With DFT-PBEsol, we obtain for CsCl-type PdLu (space group Pm-3m) (cell and coordinates from the r²SCAN meta-GGA) an areal ballistic conductance for transport normal to the (001) plane of 0.796 ×10¹⁵ S/m², an areal ballistic conductance for transport normal to the (110) plane of 0.897 ×10¹⁵ S/m² and an areal ballistic conductance for transport normal to the (111) plane of 0.938 ×10¹⁵ S/m². Calculations on the gas-phase reaction Ag(OtBu) → Ag(OH) + Me2C=CH2 with transition-state theory on r2SCAN-D4//ωB97M-V (remark: not checked against measurements; the program warned about an electronic state) yield a log10 of the high-pressure-limit unimolecular rate constant k∞ in s⁻¹ at 200 °C of -7.0, a log10 of the high-pressure-limit unimolecular rate constant k∞ in s⁻¹ at 300 °C of -3.4 and a log10 of the high-pressure-limit unimolecular rate constant k∞ in s⁻¹ at 400 °C of -0.8. Calculations on diffusion of the Sc self-interstitial along the coincidence interface of Al3Sc(111) with Si-terminated 3C-SiC(111) (4:13 heterointerface supercell, azimuthal angle 13.9°, misfit strain of 4.1% and 4.1% accommodated in SiC) with DFT-r2SCAN (remark: this method missed its lab check; an idealized interface; the defect's lowest form includes an antisite, and might come apart) yield a point-defect segregation energy from bulk Al3Sc (negative if exothermic) of -2.45 eV. Calculations on the gas-phase dissociative electron attachment e⁻ + tBuCl → CH3CCl(CH2)CH3 + H⁻ (parent molecule: tert-butyl chloride) with PBE0-D3(BJ)//ωB97X-D3(BJ) (remark: not checked against measurements) yield a thermodynamic energy threshold E_thr at 0 K of 3.56 eV.